Simulation summary

Task: estimate the TASK result for C on O's site with added H near the interface of amorphous Al2O3 on bixbyite In2O3(001) (0.4 Å into the amorphous Al2O3 from interface 1) (remark: one site in one model; the passivant doesn't stay bonded at the defect; a nearby site is lower; a lower state of another sort isn't counted; includes a wider rearrangement of the stack; an unsure charge correction; its depth differs with its charge; the same calculation in HSE06 missed its lab check).
Answer: charge-transition level (+7/+5) above the valence band edge of bixbyite In₂O₃ 0.65 eV